First-principles data

[SCAN] Ti2Cu12AlNi in Fmm2 (remark: doubtful: it includes the strain energy of another functional's geometry): energy of mixing from TiCu6Al and TiCu6Ni in the Pmm2 structure = 2.656 meV/atom